CrBr2 (C2/m): theory against experiment

Density
- experiment: 4.356 g/cm³ (monoclinic, directly observed density)
- experiment: 4.236 g/cm³ (monoclinic, 298 K)
- experiment: 4.36 g/cm³ (monoclinic)
- experiment: 4.37 g/cm³
- calculated, r2SCAN+U+rVV10: 4.39 g/cm³
- calculated, r2SCAN+rVV10: 4.44 g/cm³
- calculated, rVV10: 4.374 g/cm³
- calculated, DFT-r2SCAN: 4.13 g/cm³